Computed values

* La2Ru2Sn (space group C2/c, monoclinic): r²SCAN electronic density of states N(EF) with SO coupling 0.34 per eV per atom
* CaHfRh4Si4 (space group P4/mmm, tetragonal): r²SCAN electronic density of states N(EF) with SO coupling 0.21 per eV per atom, binding energy per atom relative to free atoms (SOC included) 5.77 eV per atom
* SrPtGeSi (space group Cmcm, orthorhombic): r²SCAN electronic density of states N(EF) with SO coupling 0.39 per eV per atom
* Ti4PdAu (space group P4/mmm, tetragonal): r²SCAN electronic density of states N(EF) with SO coupling 0.60 per eV per atom
* Nb2RhPt (space group I4/mmm): r²SCAN electronic density of states N(EF) with SO coupling 0.72 per eV per atom, binding energy per atom relative to free atoms (SOC included) 6.38 eV per atom
* CaZnBi2 (space group P4/nmm): r2SCAN+rVV10 electronic density of states N(EF) with SO coupling 0.21 per eV per atom
* Ta3AuN (space group Cmcm, orthorhombic): r²SCAN electronic density of states N(EF) with SO coupling 0.44 per eV per atom
* YPtSn2 (space group Cmcm, orthorhombic): r²SCAN electronic density of states N(EF) with SO coupling 0.30 per eV per atom
* MgIn2Sn (space group P4mm, tetragonal): r²SCAN electronic density of states N(EF) with SO coupling 0.43 per eV per atom
* Hf2MoCr3 (space group R-3m, rhombohedral): r²SCAN electronic density of states N(EF) with SO coupling 0.57 per eV per atom
* HfTi2NiPd3As4 (space group Pm, monoclinic): r²SCAN electronic density of states N(EF) with SO coupling 0.17 per eV per atom
* Rb4HgPu3S8 (space group R-3m): r2SCAN+rVV10 electronic density of states N(EF) with SO coupling 0.74 per eV per atom
* Sc2HfGa (space group P4/mmm): r²SCAN electronic density of states N(EF) with SO coupling 0.89 per eV per atom
* SrMgPtZn2 (space group Imm2, orthorhombic): r²SCAN electronic density of states N(EF) with SO coupling 0.42 per eV per atom
* ordered Hf0.75Zr0.25 (space group Pmm2, orthorhombic): r²SCAN electronic density of states N(EF) with SO coupling 0.66 per eV per atom, binding energy per atom relative to free atoms (SOC included) 5.91 eV per atom
* AmI3 (americium(III) iodide) (space group R-3, rhombohedral): r2SCAN+rVV10 electronic density of states N(EF) with SO coupling 1.22 per eV per atom